Simulation summary

r2SCAN+U run on EuMn7O12 [#204] finished: N_5d(E_F) of Eu in states/(eV·Eu atom) = 0.012, N_4f(E_F) of Eu in states/(eV·Eu atom) = 4.39, N_3d(E_F) of Mn in states/(eV·Mn atom) = 0.19, N_2p(E_F) of O in states/(eV·O atom) = 0.10